Computed values

According to r2SCAN+rVV10, Pt₂Ba₂Li₂Cs in I4/mmm has a theoretical electronic band gap of 0.00 eV.

At the DFT-r2SCAN level, HoNi6Pt24Pb in Pm-3m (remark: 4f moments left out) shows a magnetic moment per atom of 0.10 μB per atom.

According to DFT-r2SCAN, Ca16Ir in Im-3m has a magnetic moment per atom of 0.00 μB per atom.

At the DFT-r2SCAN level, W₂BiYO₉ in C2/c shows a bulk modulus K of 45 GPa.

At the r2SCAN+rVV10 level, an InScMgS₄(110) slab in P4₁22 shows a surface energy γ of 0.69 J/m^2.

At the DFT-r2SCAN level, V₆SnO₁₂ in R-3 shows a particle elongation (Gibbs–Wulff construction) of 1, a Wulff shape flatness of 1.03, an area-weighted mean surface energy from the Wulff construction of 0.93 J/m^2 and an E_f of a 5 nm nanoparticle of -2.401 eV per atom.

At the DFT-r2SCAN level, the (010) surface of InNb2MoO6 in Amm2 (remark: on (010), with the saddle 0.15 eV below the gas) shows a ΔE‡_diss from H₂(g) (r²SCAN) of 0 eV.

At the DFT-r2SCAN level, RhZr2N2Se2 in R-3m shows a largest local moment of 0.53 μB, a saturation magnetization of 0.10 T, a magnitude of the spin polarization at the Fermi level of 80 % and an E(lowest non-FM order) − E(FM) of 5 meV per magnetic atom.